1. BiCoInLa₄ (Cmcm): r²SCAN magnetization M 0.0 μ_B/atom
2. AgCo₄Se₈Zn (F4̄3m): r²SCAN magnetization M 0.0 μ_B/atom
3. AgTiZr₄ (P4/mmm): r²SCAN magnetization M 0.0 μ_B/atom
4. Br₄CoCs (I4₁22): r2SCAN+U+rVV10 magnetization M 0.0 μ_B/atom